Simulation summary

amorphous In-Ga-Zn oxide (In:Ga:Zn = 2:1:2), O atom (neighbours Zn at 1.92 Å (which has 4 O), Zn at 2.00 Å (4 O), In at 2.09 Å (5 O), Zn at 2.50 Å (4 O); 3.13 Å from the defect) at interstitial H (charge -1; as H on metal; nearest metals Zn at 1.6 Å, Ga at 2.9 Å, In at 3.0 Å, Zn at 3.0 Å and In at 3.5 Å) by r2SCAN ΔSCF (remark: not checked against measurements; a learned potential made the glass; usually not the lowest form at this charge; without the cell's charged background, about 0.2 eV higher per unit of positive charge) => core-electron binding energy shift ΔCEBE of O 1s from the O mean in the defect-free film -0.26 eV
gaseous TeH(NEtMe), name: (ethylmethylamido)hydridotellurium by G0W0@ωB97X-D3(BJ)//ωB97X-D3(BJ) (remark: not checked against measurements) => negative of the energy of occupied level 2 relative to vacuum, counted from the highest, degenerate levels grouped 8.9 eV, negative of the energy of occupied level 3 relative to vacuum, counted from the highest, degenerate levels grouped 11.0 eV, negative of the energy of occupied level 4 relative to vacuum, counted from the highest, degenerate levels grouped 12.7 eV, negative of the energy of occupied level 5 relative to vacuum, counted from the highest, degenerate levels grouped 12.7 eV, negative of the energy of occupied level 6 relative to vacuum, counted from the highest, degenerate levels grouped 12.8 eV, negative of the energy of occupied level 7 relative to vacuum, counted from the highest, degenerate levels grouped 13.6 eV
amorphous In-Zn oxide (In:Zn = 1:1), O atom (bonded to 2 In and 2 Zn; 3.00 Å from the defect) at interstitial H (charge -1; as H on metal; nearest metals Zn at 1.6 Å, Zn at 1.6 Å, In at 2.9 Å, In at 2.9 Å and In at 3.2 Å) by r²SCAN (remark: not checked against measurements; a learned potential made the glass; usually not the lowest form at this charge; includes a lasting rearrangement of the glass; without the cell's charged background, about 0.2 eV higher per unit of positive charge; with the core hole its sign may differ) => O 1s XPS binding energy shift (initial-state approximation) referenced to the mean of all O sites in the defect-free film -0.16 eV, initial-state chemical shift of the O 1s XPS binding energy from the same atom's defect-free value -0.05 eV
insertion reaction Al(CH<sub>3</sub>)<sub>2</sub>Cl + GeH<sub>2</sub> → Al(GeH<sub>2</sub>CH<sub>3</sub>)(CH<sub>3</sub>)Cl in the gas phase by ωB97X-D3(BJ) => distance in the product between the formerly bonded Al and C atoms 3.67 Å, MBO(Al···C) for the cleaved bond in the product 0.00, distance between the newly bonded Al and Ge atoms in the product 2.45 Å, Mayer bond index for the Al-Ge bond formed in the product 0.94, distance between the newly bonded Ge and C atoms in the product 1.96 Å, Mayer bond index for the Ge-C bond formed in the product 1.08
CH adsorbed on the mixed aluminum/cobalt-terminated (110) face of CoAl already covered with 4.4 AlCl species per square nanometer, 0.91 nm² surface supercell by rev-vdW-DF2 => minimum adsorbate–surface C–Co distance 1.82 Å, minimum adsorbate–surface C–Al distance 2.36 Å, length of the C–H bond in the adsorbed state 1.10 Å
amorphous Al<sub>2</sub>O<sub>3</sub> film on amorphous InGaZnO<sub>4</sub>, O atom (bonded to 3 Al at 1.79 to 1.94 Å; 2.8 Å from the defect's centre; 4.5 Å into the amorphous Al2O3 from the interface) at an O vacancy with added N (charge -1; 2.6 Å into the amorphous Al2O3 from the interface) in a stack by r2SCAN ΔSCF on HSE06 geometries (remark: atoms' shifts narrowly missed their lab check; one small model of the interface; includes a wider rearrangement of the stack) => core-level shift (CLS) of O 1s from its mean binding energy inside the pristine (defect-free) amorphous Al<sub>2</sub>O<sub>3</sub> -0.19 eV
GaP, Cr substituting for Ga (CrGa), charge -2, spin 5/2, about Td symmetry, nucleus: Ga with 4 P at 2.31 to 2.38 Å, 3.83 Å from the atom with the most spin, mean of 12 alike by HSE (remark: the isotropic part lacks core polarization) => principal value of A(⁶⁹Ga) closest to zero 33.7 MHz, ⁶⁹Ga principal hyperfine coupling constant (second largest in magnitude) 33.9 MHz, largest-magnitude principal value of the ⁶⁹Ga hyperfine tensor 35.7 MHz
Ti(CH<sub>2</sub>)* on TiSi<sub>2</sub>(131) (C54 phase, Si/Ti termination, cell with a < b < c) by rev-vdW-DF2 => net Bader charge of the adsorbate -0.11 e, change in work function due to adsorption of one adsorbate per 1.11 nm² -0.52 eV, harmonic ν<sub>max</sub> of the adsorbate 2983 1/cm
a-InGaZnO (In:Ga:Zn = 4:1:1), In atom (neighbours O at 2.04, 2.09, 2.11, 2.21 and 2.38 Å; nearest metal Zn at 3.13 Å; 2.57 Å from the defect) at interstitial H (charge +1; as a hydroxyl; nearest metals In at 2.6 Å, In at 2.7 Å, In at 2.7 Å, In at 3.0 Å and In at 3.1 Å) by r²SCAN (remark: not checked against measurements; a learned potential made the glass; without the cell's charged background, about 0.2 eV higher per unit of positive charge; with the core hole its sign may differ) => In 1s XPS binding energy shift (initial-state approximation) referenced to the mean of all In sites in the defect-free film 0.35 eV, initial-state chemical shift of the In 1s XPS binding energy from the same atom's defect-free value 0.56 eV
gas-phase dissociative electron attachment e⁻ + SeMe(NiPr2) → Se(NiPr2) + CH3⁻ by PBE0-D3(BJ)//ωB97X-D3(BJ) (remark: not checked against measurements) => E<sub>th</sub> (thermochemical, 0 K) 2.15 eV
bare Cu(111), C atom (bonded to O and 3 C; one of 4 alike) of intact adsorbed Hf(OtBu)4, coverage 0.67 per nm² by r2SCAN on r2SCAN+rVV10 geometries => C Bader charge (ground state) 0.58 e, full span of initial-state C 1s XPS shifts within the set of like atoms (highest − lowest) 0.06 eV
Si, complex of an interstitial N atom and S at a substitutional site (N<sub>i</sub>–S<sub>Si</sub>), charge 0, spin 1/2, about Cs symmetry, nucleus: Si with 4 Si at 2.36 to 2.37 Å, 3.8 Å from the atom with the most spin, mean of 2 alike by HSE (remark: the cell is far too small for this state; the isotropic part lacks core polarization) => ²⁹Si isotropic hyperfine coupling constant -22.3 MHz, ²⁹Si anisotropic HFCC A<sub>aniso</sub> (A∥ = A<sub>iso</sub> + 2A_aniso) -0.96 MHz
lone In adatom on free-standing Cairo-pentagonal monolayer PdSe<sub>2</sub> by rev-vdW-DF2 (remark: not checked against measurements) => uncharged defect formation energy with solid indium as the reservoir 0.50 eV
amorphous In-Zn oxide (In:Zn = 1:3), O atom (bonded to 2 In and 2 Zn; to 3 In and 1 Zn without the defect; 2.17 Å from the defect) at an O vacancy with one H 3.4 Å away (charge -1; as H on metal; the missing O was bonded to 3 In and 1 Zn; the metals nearest to the vacant site are In at 1.7 Å, Zn at 2.0 Å, Zn at 2.2 Å, Zn at 2.7 Å and Zn at 3.0 Å) by LAK on r2SCAN geometries (remark: such values missed their lab check; a learned potential made the glass; it may ionize in a larger cell; metals trap two of the electrons, and in HSE06 such forms are almost never as stable as charge +1) => NQCC C_Q for ¹⁷O 3.77 MHz
CH<sub>3</sub>O* → CH<sub>3</sub>* + O* on the Mo/Si-terminated (110) surface of tetragonal MoSi<sub>2</sub> by rev-vdW-DF2 (remark: this method missed its lab check) => activation energy (E<sub>a</sub>) relative to the adsorbed reactant state 1.21 eV
SiO<sub>2</sub> on Si<sub>0.75</sub>Ge<sub>0.25</sub>(001) biaxially strained to the Si lattice constant, Si vacancy (charge 0; 8.9 Å into the Si0.75Ge0.25 from the interface; nearest its centre are Ge at 2.0 Å, Si at 2.0 Å and Si at 2.0 Å) in a stack by PBEsol on HSE06 geometries (remark: atoms' shifts narrowly missed their lab check; one small model of the interface; the alloy is an ordered stand-in) => defect-induced ΔE<sub>B</sub>(Ge 2p) (initial state, one atom 3.6 Å from the defect center, higher of 2 distinct values there) 0.08 eV, initial-state Si 2p shift from the defect for the 3rd highest-valued of 3 atom sorts at 3.8 Å from the defect's centre, averaged over 2 atoms -0.17 eV, defect-caused initial-state shift of the Si 2p binding energy averaged over the 3 atoms 3.8 Å from the defect's center that form the 2nd highest-valued of 3 sorts there -0.08 eV, change in Si 2p binding energy on introducing the defect (initial-state model, single-atom value, highest among 3 kinds of site 3.8 Å from the defect centre) 0.00 eV, mean initial-state Si 2p core-level shift (CLS) in binding energy due to the defect for 2 atoms at 3.9 Å from its centre -0.05 eV, defect-induced Si 2p BE shift in the initial-state approximation (one atom, 4.4 Å from the defect center) -0.05 eV
a single Ag adatom at an A step (with a square microfacet) of Ir(111) by transition-state theory on PBEsol with r2SCAN+rVV10's prefactor (remark: the same calculation in r2SCAN+rVV10 missed its lab check on barriers) => k<sub>terrace</sub> per path for hopping (T = 25 °C) 1.3e+10 s⁻¹, k<sub>terrace</sub> per path for hopping (T = 100 °C) 3.3e+10 s⁻¹
Nb in Im-3m, free-standing 0.7 nm thick (110) film, 3 layers of atoms, upper face decorated with ordered oxygen adatoms at an areal density of 6.4 nm⁻² by PBEsol on rescaled r2SCAN geometries (remark: not checked against measurements) => adsorption energy per O atom relative to ½ O<sub>2</sub> (negative = bound, no ZPE) -4.59 eV
Al7BN8 in Cm, Ba on B's site, an ordered alloy, in the growth that favours it most, with chemical potentials relative to the elements of -1.12 eV for Ba and -1.72 eV for B by r2SCAN with HSE06 band edges (remark: the host itself is unstable; the chemical potentials are unsure; not converged with the cell's size; not checked against measurements) => formation energy at the VBM for charge state -1 3.90 eV, defect formation enthalpy with the Fermi energy at midgap 1.36 eV
GaN(10-10), with one NH2 on each top Ga and one H on each top N, band of the umbrella of CH3 bonded to Si (3 modes per cell) at the reacting site after the step N-H* + SiMe3(NMe2) → N-SiMe3* + HNMe2, 1.0 nm² cell by GGA-PBEsol (remark: not checked against measurements; another conformer than in r2SCAN+rVV10; the product may have lower forms; rough, from few k-points) => sum of the two in-plane components of the infrared intensity per cell 110 km/mol
Ga vacancy near the interface of a HfO<sub>2</sub> layer on a GaAs(110) substrate, 7.1 Å from interface 2 on the GaAs side, lower GaAs (110) abutting HfO<sub>2</sub>, 4×As coordination by TASK (remark: one site in one model; shallow levels aren't counted; the defect moves or rebonds away from this site) => preferred charge state in the p-type limit (Fermi level at the GaAs VBM) 1 e, equilibrium charge state with E<sub>F</sub> at the conduction band edge of GaAs -3 e
TS2 of the aqueous GaF<sub>2</sub>(H<sub>2</sub>O)-NHGa(OH)<sub>2</sub>(H<sub>2</sub>O) + F⁻ reaction (Ga–N cleavage, cluster model of GaN), 3 further explicit waters, etchant at 1 mol/L, a path on which the metal first binds the new group; at this point: Ga-N breaks by ωB97M-V/SMD//B3LYP-D4 => Ga-N WBO (bond to leaving group) 0.10, IAO charge on the central Ga atom 1.45 e, q<sub>IAO</sub>(leaving N) -0.99 e
regular Si-O bond near the a-La<sub>2</sub>O<sub>3</sub>/a-SiO<sub>2</sub> interface, 2.7 Å into the amorphous SiO2 from interface 1, total charge 0, reaction: Si-O + HCl → Si-Cl + H-O by HISS (remark: one path at one site in one model; may include a change elsewhere in the stack; not checked against measurements) => initial-state energy relative to the isolated neutral site and gas-phase HCl -0.05 eV, transition-state energy relative to the isolated neutral site and gas-phase HCl 3.09 eV, energy of the final state with respect to the neutral site plus free HCl -0.69 eV
uptake of C<sub>3</sub>H<sub>2</sub>O<sub>4</sub>²⁻ by [Ru(C<sub>3</sub>H<sub>2</sub>O<sub>4</sub>)<sub>2</sub>(H<sub>2</sub>O)<sub>2</sub>]⁻ in aqueous solution, yielding [Ru(C<sub>3</sub>H<sub>2</sub>O<sub>4</sub>)<sub>3</sub>]³⁻ + 2 H<sub>2</sub>O, ligand, in any protonation state: malonate by PBE0-D3(BJ)/SMD//B3LYP-D4 with 12 explicit outer waters (remark: the same calculation in ωB97M-V/SMD missed its lab check; the method's mean absolute error on like measurements is 3.3 log units) => binding constant expressed as log10 K at 25 °C 1.3